Task: estimate the HSE12s result for LiSc2NbO6 (space group R3).
Answer: calculated smallest valence-to-conduction band gap at the same k-point 5.804 eV